PET-OMAD-S+D3(BJ) (machine-learned potential) gives Mg2GeSiN4 [I-4] a formation energy of -1.07 eV per atom.
DFT (r2SCAN) predicts that orthorhombic HgZn₅Te₆ [C222, No. 21] has a formation energy of -0.50 eV per atom.
DFT-PBEsol gives monoclinic HfNbSi₄C₆ [Cm, No. 8] a formation energy of 0.02 eV per atom.
MACE-MPA-0 (machine-learned potential) predicts that Ag2InGaS4 [I-4] has a formation energy of -0.49 eV per atom.
N12 predicts that KRbZnSe2 [Ima2] has a formation energy of -0.93 eV per atom.
hybrid DFT (HSE06) gives rhombohedral AgTaO₃ [R3̄c, No. 167] a formation energy of -2.12 eV per atom.
PET-OMat-S (machine-learned potential) predicts that tetragonal Ti₃Pt₂Al [P4/mmm, No. 123] has a formation energy of -0.73 eV per atom.
N12 gives tetragonal Cs₂CaCdSb₂ [P4̄m2, No. 115] a formation energy of -0.51 eV per atom.
DFT (r2SCAN) predicts that Li2NaInCl6 [R3] has a formation energy of -1.80 eV per atom.
r2SCAN+D3(BJ) gives hexagonal TlGaSSe [P6₃mc, No. 186] a formation energy of -0.45 eV per atom.
DFT (r2SCAN) gives orthorhombic ordered Hf₀.₅Zr₀.₂₅Ti₀.₂₅O₂ [Cmm2, No. 35] a formation energy of -3.61 eV per atom.
PET-OMat-S (machine-learned potential) gives tetragonal BaMnCoP₂ [I4̄m2, No. 119] a formation energy of -0.85 eV per atom.